DFT results

## cubic GaNbO4 (gallium niobate) in F-43m, +0.75% strain applied along the [110] axis
r2SCAN results
theoretical band gap: 5.62 eV

## tetragonal KNa2VO4 in I-42m
HSE06 results
theoretical band gap: 5.66 eV

## SrCo2P2 in P3221
PBE0-1/3 results
theoretical band gap: 1.63 eV

## tetragonal BiVO4 (bismuth vanadate) in I4_1/a, cell parameters taken from YVO4
HSE06 results
theoretical band gap: 3.06 eV

## BaPt4Ga in F-43m
HSE06 results
theoretical band gap: 0.00 eV

## rhombohedral SrPtCuZn in R3m
LDA results
theoretical band gap: 0.00 eV

## tetragonal AuZn2AlTe4 in I-42m
DD-PBE0 results
theoretical band gap: 1.41 eV

## trigonal ScYAlN3 in P-3m1, cell parameters taken from ScInAlN3
HSE06 results
theoretical band gap: 1.07 eV

## HfSn3S3Se5 in P3m1
r²SCAN+rVV10 results
theoretical band gap: 0.84 eV

## tetragonal CuPN2 in I-42d
M06 results
theoretical band gap: 4.44 eV

## monoclinic Cu4Zn2SiGeS8 in Pm
AM05 results
theoretical band gap: 0.91 eV

## α-rhombohedral boron, under 2.5 GPa
rSCAN results
theoretical band gap: 1.57 eV
lab value: B (β-B, R-3m) at ambient pressure: band gap = 1.5 eV

## triclinic Pb2Hg4Se3S3 in P1
HISS+SOC results
remark: doubtful: it relaxed to a cell whose proportions differ from the given one's by over 8%
theoretical band gap: 2.23 eV

## AlBP2 in Pmn21
r2SCAN results
theoretical band gap: 0.85 eV

## orthorhombic Sr2AgGa3 in Pmm2
HSE06 results
theoretical band gap: 0.00 eV

## Rb3TeF in Pm-3m
r2SCAN results
theoretical band gap: 2.79 eV

## tetragonal Ti2W2C3 in I4/mmm
HSE06 results
theoretical band gap: 0.00 eV

## trigonal Si3C in P-3m1, +3% strain applied along the [11-20] axis
HSE06 results
theoretical band gap: 0.00 eV

## orthorhombic Mg2Ru3In in Cmmm
HSE06 results
theoretical band gap: 0.00 eV

## rhombohedral ScGa2Al2N5 in R3m
evGW0@PBEsol results
theoretical band gap: 3.86 eV

## wurtzite AlAs in P63mc, -1.2% uniaxial strain along [0001]
GW (G0W0 from HSE06) results
theoretical band gap: 2.66 eV
lab value: unstrained AlAs (phase not stated): band gap = 2.23 eV (indirect, Gamma-X)

## CsCu3SSe in P3m1
HSE03 results
theoretical band gap: 2.65 eV

## tetragonal AgIrZn2 in I-4m2, cell parameters taken from MgIrZn2
HSE06 results
theoretical band gap: 0.00 eV

## orthorhombic Ba2BeAs2 in Cmc2_1
HSEsol results
theoretical band gap: 0.00 eV